formula; symmetry; system; functional; remark; result
diamond cubic elemental silicon; -; Sn–C defect pair (Sn(Si)–C(i)), net spin 0 μB at charge 0 and 1 μB at charge -1; DD-r2SCAN + one-dimensional multiphonon theory with HSE06 coupling; such values missed their lab check badly, and real capture can be far faster; direct multiphonon capture cross-section at 300 K (electron capture at charge 0) 4.1e-14 cm²
alpha-aluminum(III) oxide; -; Cu interstitial (Cu(i)), net spin 1 μB at charge 0 and 0 μB at charge -1, in a metastable form at charge 0; HISS + one-dimensional multiphonon theory with HSE06 coupling; "one charge is never the lowest (negative U); one vibration describes it poorly; near or past the s-wave limit, so it only shows fast capture; such values missed their lab check badly, and real capture can be far faster"; direct multiphonon capture cross-section at 300 K (electron capture at charge 0) 3.2e-13 cm²
wurtzite aluminium nitride; P6_3mc; Pt-on-Al substitution (Pt(Al)), net spin 1 μB at charge -2 and 0 μB at charge -3; HSE06 + one-dimensional multiphonon theory; "the carrier changes its orbital on the way; such values missed their lab check badly, and real capture can be far faster"; "direct multiphonon capture cross-section at 300 K (electron capture at charge -2) 1e-19 cm²; direct multiphonon capture cross-section at 150 K (electron capture at charge -2) 2.8e-21 cm²; direct multiphonon capture cross-section at 450 K (electron capture at charge -2) 6e-19 cm²; direct multiphonon capture coefficient at 300 K (electron capture at charge -2) 2.1e-12 cm³/s; activation energy of the capture cross-section near 300 K (electron capture at charge -2) 0.12 eV"
anatase titanium(IV) oxide; -; N-on-O substitution (N(O)), net spin 0 μB at charge +1 and 1 μB at charge 0, in a metastable form at charge +1; HSE06 + one-dimensional multiphonon theory; "one charge is never the lowest (negative U); a lower electronic state was found; the host also self-traps holes; such values missed their lab check badly, and real capture can be far faster"; "direct multiphonon capture cross-section at 300 K (hole capture at charge 0) 3.1e-15 cm²; direct multiphonon capture cross-section at 150 K (hole capture at charge 0) 4.6e-15 cm²; direct multiphonon capture cross-section at 450 K (hole capture at charge 0) 2.4e-15 cm²; direct multiphonon capture coefficient at 300 K (hole capture at charge 0) 2.9e-08 cm³/s; activation energy of the capture cross-section near 300 K (hole capture at charge 0) -0.02 eV"
monoclinic hafnium(IV) oxide; -; Ti–vacancy defect pair (Ti(Hf)–V(O)), on the O site with 3 Hf neighbours at a mean 2.08 Å, net spin 0 μB at charge +2 and 1 μB at charge +1; DD-r2SCAN + one-dimensional multiphonon theory with HSE06 coupling; "from an extrapolated curve; other routes probably dominate; such values missed their lab check badly, and real capture can be far faster"; direct multiphonon capture cross-section at 300 K (electron capture at charge +2) 9.7e-22 cm²
wurtzite zinc monoxide; -; Pb-on-Zn substitution (Pb(Zn)), net spin 0 μB at charge +2 and 1 μB at charge +1; HSE06 + one-dimensional multiphonon theory; "from an extrapolated curve; near or past the s-wave limit, so it only shows fast capture; such values missed their lab check badly, and real capture can be far faster"; "direct multiphonon capture cross-section at 300 K (electron capture at charge +2) 2e-13 cm²; direct multiphonon capture cross-section at 150 K (electron capture at charge +2) 2.2e-13 cm²; direct multiphonon capture cross-section at 450 K (electron capture at charge +2) 2.3e-13 cm²; direct multiphonon capture coefficient at 300 K (electron capture at charge +2) 4.6e-06 cm³/s; activation energy of the capture cross-section near 300 K (electron capture at charge +2) 0.01 eV"
low quartz (silicon(IV) oxide); -; C–Li defect pair (C(O)–Li(i)), net spin 1 μB at charge 0 and 0 μB at charge -1; r2SCAN + one-dimensional multiphonon theory with HSE06 coupling; "from an extrapolated curve; other routes probably dominate; such values missed their lab check badly, and real capture can be far faster"; direct multiphonon capture cross-section at 300 K (hole capture at charge -1) 4.2e-23 cm²